Calculated properties

Q: What does a mean-field microkinetic model on optB88-vdW//rev-vdW-DF2 (worse than guessing on published processes) give for thermal ALD of Co on Co(0001) from CoCp2 and N2O (doses: 10 Pa for 2 s then 100 Pa for 10 s, with 5 s purges) (remark: this model missed its lab check; the model has no sink for the precursor's carbon, so any that stays limits growth; saturation is unsure, as dense layers rebuild the surface; self-limited growth, with solid Co3O4 favoured)?
A: The net Co gain per ALD cycle at a substrate temperature of 300 °C is 1.8 atoms/nm².

Task: estimate the result of a mean-field microkinetic model on rev-vdW-DF2 (worse than guessing on published processes) for the Co(acac)3/purge/SiH4/purge/H2/purge thermal ALD cycle for CoSi2 on CoSi2(110) (Co/Si termination) (doses: 10 Pa for 2 s then 100 Pa for 10 s then 100 Pa for 10 s, with 5 s purges, acac: acetylacetonate) (remark: this model missed its lab check; the model has no sink for the precursor's carbon, so any that stays limits growth; saturation is unsure, as dense layers rebuild the surface; no growth of CoSi2, with solid SiO2 favoured; that may be false, as this functional puts deposition too far uphill).
Answer: net Co gain per ALD cycle at a substrate temperature of 400 °C 0.00 atoms/nm² and net Si gain per ALD cycle at a substrate temperature of 400 °C 0.00 atoms/nm²